Within DFT (r2SCAN), Eu3Cu2Be2P4 (space group P-3m1) is found to have a net magnetic moment of 1.91 μB/atom.
Ti2Ge3O10 (space group Pmn2_1) was studied in DFT (r2SCAN), where its net magnetic moment equals 0.00 μB/atom.